Q: What does PET-OMat-S (machine-learned potential) give for Ta2NbC3 in Cmcm?
A: The volume is 11.3 Å³ per atom.

Q: What does MACE-MPA-0+D3(BJ) (machine-learned potential) give for MgGa2HfO6 in R3 (-1.5% uniaxial strain along [0001])?
A: The energy relative to the unstrained cell is 1.546 meV/atom and the uniaxial stress, positive in tension is -3.106 GPa.